Calculated properties

When a 2D form of PtSe2 (double layer, interlayer rotation 180°, Se over a subsurface Se site) is calculated with DFT (LDA), the bilayer binding energy is 0.275 J m-2. We ran revPBE+D3 on a sheet of SnS2 (two layers, parallel, S over Sn) and found that its bilayer binding energy is 0.317 J m-2.